| compound | space group | theory | result |
|---|---|---|---|
| Sc₄Se₉Y₂ | P3̄c1, No. 165 | HSE06 hybrid DFT | theoretical bandgap 2.27 eV |
| Cu₂Rb₂Se₄Th | C2/m, No. 12 | r2SCAN+rVV10 shifted to the HSE06 gap | refractive index along c* at a wavelength of 589 nm 2.51; index of refraction for b-polarized light (589 nm) 2.71; refractive index n along [100] at λ = 589 nm 2.85 |
| KCd2Zn2P3 | R-3m | r2SCAN meta-GGA | bulk elastic modulus 51 GPa |
| Rh2SnSb | Pmc21 | r2SCAN meta-GGA | reflectance at 450 nm 47 %; reflectance at 550 nm 51 %; reflectance at 633 nm 54 %; reflectance at 650 nm 54 % |